First-principles data

[r²SCAN] monoclinic AlLaGeO5 (space group C2/c, #15): E_f = -2.9 eV per atom